According to revTPSS, Hf2Zr3CN4 in I4mm (-1% uniaxial strain along [110]) has a density of states within about 0.2 eV of the Fermi level of 0.301 states/eV per atom.

At the HSE06@PBE level, 2H delafossite silver indium oxide (under biaxial strain of -3% in the (0001) plane, other dimensions fixed) shows a calculated band gap of 1.5 eV. Experiment gives unstrained AgInO2 (α, delafossite, R-3m) a band gap of 1.92 eV.

At the DFT (PBE) level, Zr2HfSiO8 in Cmm2 shows a volume of 12 Å³ per atom.

At the PW91 level, hafnium orthosilicate (HfSiO$_4$) in Cmmm (under 6 GPa) shows a mean electron mass of 0.54 electron masses.